Q: What does r2SCAN+SOC give for V6C3N2 (C2/m)?
A: The formation energy is -0.90 eV/atom.

Task: estimate the PET-MAD-S 1.6 (machine-learned potential) result for PbGe9Si2 (P3m1).
Answer: formation energy 0.10 eV/atom

Q: What does DFT-LDA give for SbAsOS2 (Cmc2_1) (remark: doubtful: it includes the strain energy of another functional's geometry)?
A: The formation energy is -0.58 eV/atom.

Q: What does HSE06 hybrid DFT give for ZrTiNiSi3 (Amm2)?
A: The formation energy is -0.54 eV/atom.

Task: estimate the mBEEF result for LaPd4Ag2 (I4/mmm) (remark: doubtful: it includes the strain energy of another functional's geometry).
Answer: formation energy -0.47 eV/atom

Task: estimate the DFT (PBEsol) result for ordered Hg0.5Zn0.5Se (Pmc2_1).
Answer: formation energy -0.42 eV/atom

Q: What does SCAN give for ordered BeZn0.5Cd0.5Se2 (Pc) (remark: doubtful: it includes the strain energy of another functional's geometry)?
A: The formation energy is -0.81 eV/atom.

Task: estimate the HSE06 hybrid DFT result for Zr2AgAuZn2 (P-6m2).
Answer: formation energy -0.30 eV/atom

Task: estimate the optB88-vdW result for Ga2Se2Te (R3m).
Answer: formation energy -0.37 eV/atom

Task: estimate the DFT (PBEsol) result for ordered Al0.2Sc0.6Ga0.2N (R3m).
Answer: formation energy -1.49 eV/atom

Q: What does optB86b-vdW give for Pt9NiMn2 (P-3m1) (remark: doubtful: it includes the strain energy of another functional's geometry)?
A: The formation energy is -0.22 eV/atom.

Q: What does AM05 give for Y2Pt3PdSi2 (P3m1)?
A: The formation energy is -1.06 eV/atom.

Q: What does RPA@r2SCAN give for TaRuNiCu (Pmmm)?
A: The formation energy is -0.20 eV/atom.

Task: estimate the r2SCAN meta-GGA result for Zn3PbS3Te (P3m1).
Answer: formation energy -0.67 eV/atom

Task: estimate the PET-OMat-S (machine-learned potential) result for Pb5SSe3Te (R3m).
Answer: formation energy -0.53 eV/atom

Q: What does SevenNet-l3i5 (machine-learned potential) give for LuIr2 (Fd-3m)?
A: The formation energy is -0.83 eV/atom.

Task: estimate the DFT-LDA result for Sn2GeS3Se3 (P3m1).
Answer: formation energy -0.32 eV/atom

Q: What does BEEF-vdW give for Al2BaTe4 (I422)?
A: The formation energy is -0.91 eV/atom.

Q: What does HSE06 hybrid DFT give for ordered Ba0.25Ca0.75Sn2 (R32)?
A: The formation energy is -0.33 eV/atom.

Task: estimate the r2SCAN meta-GGA result for CuNbTaHf (F-43m).
Answer: formation energy 0.11 eV/atom

Task: estimate the r2SCAN meta-GGA result for TaTiAl (P4/nmm).
Answer: formation energy -0.13 eV/atom

Task: estimate the r2SCAN meta-GGA result for RuIr (Pm-3m).
Answer: formation energy 0.55 eV/atom

Q: What does HSE06 hybrid DFT give for Li2CsSb (Amm2)?
A: The formation energy is -0.64 eV/atom.

Q: What does r2SCAN+D3(BJ) give for ZrHf2SSe5 (Cm)?
A: The formation energy is -1.61 eV/atom.